Computed values

Formula & System & Theory & Remark & Infrared intensity per cell for polarization perpendicular to the surface [km/mol] \\
\hline
H-passivated Si(100)-2×1 surface made up of H–Si–Si–H dimers & band of the symmetric C-H stretch of CH3 bonded to N (one mode per cell) at the reacting site after the step Si-H* + Hf(NEtMe)4 → Si-NEtMe* + HfH(NEtMe)3, cell area 1.2 nm² & r²SCAN+rVV10 & not checked against measurements; the product may have lower forms & 19 \\